{"compound": "Nb5Se4", "space_group": "I4/m", "system": "niobium-site silicon (Si_Nb) (7-fold site), substituted fraction x = 1/15", "method": "GGA-PBEsol", "D(E) averaged from about 0.4 eV below to about 0.4 eV above EF [states/eV per atom]": 0.524}
{"compound": "Hf4W2Al5Sn", "space_group": "C2", "system": "middle pair", "method": "HSE", "D(E) averaged from about 0.4 eV below to about 0.4 eV above EF [states/eV per atom]": 0.419}